Calculated properties

MnFeSe2 in P-4m2, two-dimensional crystal, 4L
functional: rev-vdW-DF2
E_vac − EF: 4.60 eV

FeSi-type OsSi in P213, (001) surface, 7.2 Å film
functional: vdW-DF2
E_vac − EF: 4.92 eV

InGaBi2, film with its surfaces parallel to the (001) planes, about 15 Å thick, with phosphorus in place of the outermost bismuth
functional: GGA-PBEsol
E_vac − EF: 5.24 eV

PtGa, film with its surfaces parallel to the (001) planes, about 8 Å thick, with aluminum in place of the outermost platinum
functional: r²SCAN
remark: doubtful
E_vac − EF: 4.16 eV

(100)-oriented PtCu2 surface in I4/mmm, 5.5 Å thick film
functional: GGA-PBEsol
E_vac − EF: 5.28 eV

Hf2Ta3C5 in Immm, (010) surface, 4.5 Å film
functional: WC
E_vac − EF: 3.15 eV

(10-10)-oriented C14 Be2Fe surface, 3.6 Å thick film
functional: GGA-PBEsol
E_vac − EF: 4.87 eV

Ta2PdS6 in C2/m, two-dimensional crystal, 2L
functional: PBE+D3(BJ)
E_vac − EF: 5.46 eV

(010)-oriented Ni2GeSi surface in P21/m, 3.4 Å thick film
functional: GGA-PBE
E_vac − EF: 4.54 eV

(001)-oriented CoCu surface in P2/m, 6.1 Å thick film
functional: r²SCAN
E_vac − EF: 4.82 eV

(100)-oriented Ga3SbS4 surface in I4/mmm, 5.5 Å thick film
functional: GGA-PBE
E_vac − EF: 4.20 eV

(11-20)-oriented Ru3Cu surface in P-6m2, 8.1 Å thick film
functional: GGA-PBEsol
E_vac − EF: 4.45 eV